Computed values

We ran HSE06 on a rhodium substitutional on magnesium in rock-salt magnesia (total magnetization (μB): 1 for q = 0, 2 for q = -1) (remark: the carrier changes its orbital on the way; such barriers missed their lab check, and real ones can be far lower) and found that its classical activation energy for electron capture at charge 0, from the CC diagram is 0.03 eV, its Marcus barrier for conduction-band electron capture by the 0 charge state is 0.04 eV and its Eb (Marcus), hole capture, q = -1 is 1.29 eV.
We ran r2SCAN on interstitial boron in boron nitride (F-43m) (total spin moment of 0 μB in the +1 charge state and 1 μB in the 0 charge state, with a metastable structure in the +1 charge state) (remark: the carrier changes its orbital on the way; one vibration describes it poorly; from an extrapolated curve; such barriers missed their lab check, and real ones can be far lower) and found that its classical activation energy for electron capture at charge +1, from the CC diagram is 0.11 eV and its ΔEb for hole capture, q = 0 (classical, from potential energy curves along the configuration coordinate) is 0.54 eV.
We ran r2SCAN on a complex of an aluminum substitutional on gallium and an oxygen vacancy defect in monoclinic gallium(III) oxide (mean bond lengths 1.91 Å to the 3 Ga neighbours of the O site and 2.00 Å to the 6 O neighbours of the Ga site, net magnetization 0 μB at charge +2 and 1 μB at charge +1, metastable configuration of charge +2) (remark: one charge is never the lowest (negative U); the pair isn't bound at some charges; one vibration describes it poorly; the host also self-traps holes; such barriers missed their lab check, and real ones can be far lower) and found that its ΔEb for hole capture, q = +1 (classical, from potential energy curves along the configuration coordinate) is 0.07 eV.
We ran DD-r2SCAN on an antimony substitutional on hafnium in HZO (Pc) (total magnetization (μB): 1 for q = -4, 0 for q = -5) (remark: one charge is never the lowest (negative U); the same atoms are lower as another defect; an unsure charge correction; the carrier changes its orbital on the way; such barriers missed their lab check, and real ones can be far lower) and found that its classical activation energy for electron capture at charge -4, from the CC diagram is 0.00 eV and its Marcus barrier for conduction-band electron capture by the -4 charge state is 0.00 eV.